Computed values

[HSE06] AgBiSCl₂ in Cmcm, orthorhombic: calculated direct gap Eg^dir = 2.03 eV
[HSE06] Ruddlesden-Popper Ba2SnO4 in I4/mmm: calculated direct gap Eg^dir = 4.82 eV
[HSE06] Pr₂(CN₂)NBr in Cmmm, orthorhombic (remark: 4f levels left out): calculated direct gap Eg^dir = 3.21 eV, calculated E_gap with SO coupling = 2.43 eV
[HSE06] ilmenite cadmium metastannate in R3̄, rhombohedral: calculated direct gap Eg^dir = 2.91 eV, calculated E_gap with SO coupling = 2.83 eV [experimental value: band gap 3.07 eV (ilmenite)]
[HSE06] Mg₂HgS₃ in Cmc2₁, orthorhombic: calculated direct gap Eg^dir = 3.03 eV, calculated E_gap with SO coupling = 3.01 eV
[HSE06] La₆WO₁₂ in R3̄, rhombohedral: calculated direct gap Eg^dir = 4.60 eV
[HSE06] Pb₃ZrTi₂O₉ in Pmm2, orthorhombic: calculated direct gap Eg^dir = 3.71 eV, calculated E_gap with SO coupling = 3.24 eV, density = 7.63 g cm⁻³, E_compound − E_competing phases = 29 meV/atom
[HSE06] SnIrSe in Pbca, orthorhombic: calculated direct gap Eg^dir = 1.24 eV, calculated E_gap with SO coupling = 1.20 eV
[HSE06] (H₃O)₂HfF₆ in P3̄m1, trigonal: calculated direct gap Eg^dir = 9.47 eV
[HSE06] Cs₂Mg₃SnP₄ in Cm, monoclinic: calculated direct gap Eg^dir = 0.78 eV, calculated E_gap with SO coupling = 0.78 eV
[HSE06] K₄Bi₂O₅ in P1̄, triclinic: calculated direct gap Eg^dir = 3.79 eV, calculated E_gap with SO coupling = 3.70 eV
[HSE06] K₂Te₅ in C2/m, monoclinic: calculated direct gap Eg^dir = 1.02 eV, calculated E_gap with SO coupling = 0.66 eV